Formula, Space group, System, Theory, Magnetization M [μ_B/atom]
Co3Pt4Ni2, C2/m, "(100) facet, 7.8 Å film", HSE, 1.16
Fe3Ge, Fm-3m, "(110) facet, 8.0 Å film", GGA-PBEsol, 1.54